Simulation summary

cubic MnK2I6 (Fm-3m) by PBEsol+DMFT => largest paramagnetic-state d-shell local moment at long times 3.769 Bohr magnetons, highest instantaneous on-site magnetic moment of the d electrons 3.934 Bohr magnetons